Calculated properties

* step in which adsorbed CH3C(CH)CH2 and adsorbed O react to give adsorbed CH3C(CH)CH and adsorbed OH on Mo(321): rev-vdW-DF2 (remark: this method missed its lab check) E_a relative to separately adsorbed reactants 0.98 eV
* reaction of adsorbed PtCl2(CO)2 with adsorbed H to give adsorbed PtCl(CO)2 and HCl on silicon-terminated PtSi(011) (lattice constants b < a < c): rev-vdW-DF2 (remark: this method missed its lab check; a pose with a barely broken bond is lower; further bonds break past the saddle) E_a relative to separately adsorbed reactants 0.86 eV
* reaction RuH* + H* → Ru* + H2* on Al-terminated RuAl(100): r2SCAN+rVV10//rev-vdW-DF2 (remark: the same calculation in rev-vdW-DF2 missed its lab check; the saddle is only one stage's, and another may be higher; DFT didn't follow the whole path; the top lies below the separated reactants or products) E_a relative to separately adsorbed reactants -0.03 eV
* the reaction Zn(C2H5)* + WCl5* → Zn(C2H5)Cl* + WCl4* on W(110): optB88-vdW//rev-vdW-DF2 (remark: the same calculation in rev-vdW-DF2 missed its lab check; close to its periodic image, so may depend on the cell's size; only an estimate, as no saddle converged; a reactant or product has no intact minimum) E_a relative to separately adsorbed reactants 0.76 eV